DFT results

DFT-PBEsol run on SrSi4O9 [#5] finished: formation energy = -2.91 eV atom⁻¹
DFT-r2SCAN run on magnesium lutetium tin oxide (MgLu2SnO6) [#148] finished: formation energy = -3.00 eV atom⁻¹
r²SCAN+D3(BJ) run on H4GeNCl3 [#146], at 1 GPa finished: lowest q = 0 optical phonon frequency ν_opt (minus sign if imaginary) = 48.02 cm-1
DFT-r2SCAN run on calcium tin sulfide (CaSnS2) [#123], -3% biaxial strain in the (001) plane finished: total energy per atom referenced to zero strain = 22.84 meV atom⁻¹, average in-plane stress (σxx + σyy)/2 (tensile > 0) = -5.533 GPa
PET-MAD-S 1.6 (machine-learned potential) run on intermetallic Sc2HfIr2 [#164], +1.5% uniaxial strain along [11-20] finished: volume per atom = 19.9 Å³ per atom
DFT-HSE06 run on intermetallic YCuAg [#63] finished: DOS within ~0.2 eV of EF = 0.548 states/eV per atom
SevenNet-l3i5+D3(BJ) (machine-learned potential) run on Sb2SnSe5 [#1], -0.8% biaxial strain in the (001) plane finished: total energy per atom referenced to zero strain = 0.270 meV atom⁻¹, average in-plane stress (σxx + σyy)/2 (tensile > 0) = -0.177 GPa
optPBE-vdW run on ZrIr2SSe5 [#8], at 1.5 GPa finished: volume per atom = 21.5 Å³ per atom
DFT-HSE06 run on NiPd2O4 [Cmmm] (remark: doubtful: it relaxed to a cell whose proportions differ from the given one's by over 8%) finished: formation energy = -0.25 eV atom⁻¹
B3PW91 run on Mg2Cd2HgSeTe4 [#8] (remark: doubtful: it includes the strain energy of another functional's geometry) finished: mixing energy relative to Cd4HgSeTe4 and Mg4HgSeTe4 in the Imm2 structure = 0.967 meV atom⁻¹
DFT-PBEsol run on alpha-PbO2 [Pbcn], +2.4% shear strain between [001] and [100] finished: lowest q = 0 optical phonon frequency ν_opt (minus sign if imaginary) = 77.47 cm-1
DFT-r2SCAN run on dimanganese nitride [#194], +1.2% biaxial strain in the (0001) plane (remark: without LO-TO splitting) finished: highest phonon wavenumber at q = 0 (without LO–TO splitting) = 565 cm-1
HLE17 run on GaAsSe3Te [#1] finished: calculated band-gap energy = 1.21 eV
vdW-DF run on chalcopyrite CuBS2, +1% uniaxial strain along [110] finished: volume per atom = 15.4 Å³ per atom
DFT-PBEsol run on cesium palladium platinum selenide (Cs2Pd2PtSe4) [#69], +0.75% biaxial strain in the (010) plane finished: total energy per atom referenced to zero strain = 0.303 meV atom⁻¹, average in-plane stress (σxx + σyy)/2 (tensile > 0) = 0.225 GPa
DFT-PBEsol run on HfTi2InB [P4/mmm] finished: formation energy = -0.41 eV atom⁻¹
DFT (LDA) run on Sn2CGe [#115] finished: volume per atom = 20.6 Å³ per atom
DFT-r2SCAN run on titanium orthosilicate [#13] (remark: doubtful) finished: isotropic average of the lattice thermal conductivity tensor at 300 K = 10.69 W/(m·K), isotopically pure lattice thermal conductivity κ_pure at 300 K, averaged over x, y and z = 10.75 W/(m·K)
PET-OMAD-S (machine-learned potential) run on intermetallic Cu2AuAg6Sn3 [#12] finished: G_VRH = 19.24 GPa, VRH Young's modulus = 54.12 GPa, maximum zone-centre vibrational frequency of the computational cell = 170.4 cm-1, ν (Hill average) = 0.406, polycrystalline longitudinal sound velocity = 3.387 km s⁻¹, aggregate shear-wave velocity VS = 1.347 km s⁻¹
DFT-PBEsol run on Ga3AlP3Sb [#38] finished: B0 = 75 GPa
WC run on Li [Im-3m], +2.4% uniaxial strain along [001], other dimensions held finished: calculated band-gap energy = 0.00 eV [experimental value: unstrained Li (bcc, Im-3m): band gap = 0 eV (a metal, no gap)]
HSE03 run on scandium nickel germanide (Sc2Ni2Ge) [#71] (remark: without LO-TO splitting) finished: highest phonon wavenumber at q = 0 (without LO–TO splitting) = 270 cm-1
DFT-r2SCAN run on In4NP3 [#38] finished: volume per atom = 23.0 Å³ per atom
DFT-HSE06 run on intermetallic BaCdGa [#194] finished: volume per atom = 30.9 Å³ per atom